Computed values

Compound	Method	Remark	Aluminum-carbon distance in the activated complex (bond being broken) [Å]	Transition-state C–Ni distance for the bond being formed [Å]	TS imaginary mode frequency with a frozen slab (absolute value) [1/cm]	net charge on the adsorbate at the saddle point (Bader partitioning) [e]	ZPE correction to the forward barrier [eV]
reaction Al(CH3CH(CH2)CH3)3Cl* + NiCl* → Al(CH3CH(CH2)CH3)2Cl* + Ni(CH3CH(CH2)CH3)Cl* on Al-terminated Ni2Al3(10-11)	rev-vdW-DF2	the saddle is only one stage's, and another may be higher; DFT didn't follow the whole path; the saddle is mainly another motion than the bond's breaking	2.00	3.50	36	-3.06	-0.02